Computed values

Formula	Symmetry	System	Functional	Remark	Highest-frequency Γ mode without LO–TO splitting [cm⁻¹]
ZrMo2SiC4	P3m1	+0.5% biaxial strain in the (10-10) plane	PET-OMat-S (machine-learned potential)	without LO-TO splitting	728
Cd3Hg2S4Te	Imm2	at 2 GPa	DFT-PBEsol	without LO-TO splitting	285